low-quartz SiO₂(0001) with 9.7 geminal silanol groups per square nanometre, recoil ejection of Si(OH)2 from the surface, E_recoil = 17.04 eV applied to Si(OH)₂ as a whole along the outward surface normal, 2 Si-O surface bonds, Si 1.00 Å below the topmost atom, 1.44 nm² cell, 0 K, single trajectory, desorbing fragment = kicked atoms and any ligands dragged along, minus those lost; r2SCAN molecular dynamics (remark: may be off, as the trajectory didn't conserve energy well); magnetization inside the outgoing fragment's atomic spheres at 183.05 fs 0.00 μB; magnetization inside the outgoing fragment's atomic spheres at 254.7 fs 0.00 μB; magnetization inside the outgoing fragment's atomic spheres at 310.47 fs 0.00 μB
bare monoclinic HfO₂(001) in a rearranged form, recoil ejection of Hf from the surface, kick 50° from the outward normal at a random open azimuth to the Hf atom, which has 5 Hf-O bonds to the surface and lies 0.92 Å below the highest atom, 1.06 nm² cell at 0 K, one trajectory after a recoil of 41.04 eV, the departing fragment being the kicked atoms with any ligands that hung on them, less any that have broken away; r2SCAN molecular dynamics (remark: may be off, as the trajectory didn't conserve energy well); magnetization inside the outgoing fragment's atomic spheres at 12.3 fs 0.00 μB; magnetization inside the outgoing fragment's atomic spheres at 25.65 fs 0.00 μB; magnetization inside the outgoing fragment's atomic spheres at 38.64 fs 0.00 μB; magnetization inside the outgoing fragment's atomic spheres at 54.2 fs 0.00 μB; magnetization inside the outgoing fragment's atomic spheres at 71 fs 0.00 μB; magnetization inside the outgoing fragment's atomic spheres at 90.57 fs 0.00 μB